First-principles data

Crystal, Space group, Case, Functional, Intragranular κ_lat along the a axis (grain size 100 nm) [W/(m·K)], Lattice thermal conductivity along the b axis within a single 100 nm grain [W/(m·K)], c-axis κph within one 100 nm crystallite [W/(m·K)]
CoMg₃Cl₈, "R3̄m, rhombohedral", calculated at 300 K, r2SCAN+U+rVV10, 5.1, 5.1, 0.83
NbSe₂Br₂, "C2/m, monoclinic", calculated at 300 K, r2SCAN+rVV10, 2.6, 3.8, 0.75